{"compound": "Na₂Mn₂Cl₇", "space_group": "C2/m", "method": "r²SCANh", "volume [Å³/atom]": 23.6}
{"compound": "Rb₅K₂Te₃", "space_group": "Cmcm", "method": "r²SCAN+rVV10", "formation energy [eV/atom]": -1.05}
{"compound": "CeCo₃B₂", "space_group": "P6/mmm", "system": "nonmagnetic calculation", "method": "r²SCAN", "formation energy [eV/atom]": -0.38}
{"compound": "RbMgVCl₆", "space_group": "P312", "method": "r²SCAN+U", "volume [Å³/atom]": 28.8}
{"compound": "Mo₂O₅", "space_group": "P2₁/m", "method": "r²SCAN+U", "magnetization M [μB/atom]": 0.00}
{"compound": "antifluorite Li₂S", "space_group": "Fm3̄m", "measured": "density = 1.63 g/cm³ (fluorite, X-ray)", "method": "r²SCANh", "calculated minimum direct band gap [eV]": 5.55, "mass per unit volume [g/cm3]": 1.66, "formation energy ΔE_cp relative to the most competing phases [meV atom⁻¹]": -798}
{"compound": "Rb2ZrTe3", "space_group": "Cmcm", "method": "PBE", "mass per unit volume [g/cm3]": 4.10, "formation energy ΔE_cp relative to the most competing phases [meV atom⁻¹]": 9, "crystal binding energy relative to isolated atoms [eV/atom]": 3.52}
{"compound": "Eu₃Cu₂P₂N", "space_group": "R3̄m", "method": "r²SCAN+U", "E(trivalent) − E(divalent) [eV per ion]": 0.19, "volume contraction on going from the divalent to the trivalent state [%]": 9.8}
{"compound": "Sr2NiH6", "space_group": "I4/mmm", "method": "r²SCAN", "mass per unit volume [g/cm3]": 4.10, "formation energy ΔE_cp relative to the most competing phases [meV atom⁻¹]": 11, "crystal binding energy relative to isolated atoms [eV/atom]": 2.99, "electronic density of states at the Fermi level N(E_F) [per eV per atom]": 0.09}
{"compound": "NpF4", "space_group": "Pm-3m", "method": "r²SCAN", "volume [Å³/atom]": 16.9}
{"compound": "V2IBr3", "space_group": "Pc", "method": "r²SCAN", "mass per unit volume [g/cm3]": 4.88}
{"compound": "LiSrScF₆", "space_group": "C2", "method": "r²SCAN", "calculated minimum direct band gap [eV]": 7.84}